Computed values

formula	symmetry	method	average distance d_avg from Nb to the 5 nearest atoms [Å]
NbWO5	C2/c	DFT (r2SCAN)	1.985